When cadmium diphosphide (CdP<sub>2</sub>) (space group I4<sub>1</sub>22) is calculated with DFT (r2SCAN), the single-crystal elastic constant C44 is 41.83 GPa, the highest zone-center phonon frequency of the computed cell is 445.5 cm⁻¹ and the Poisson's ratio from the Hill-averaged bulk and shear moduli is 0.271.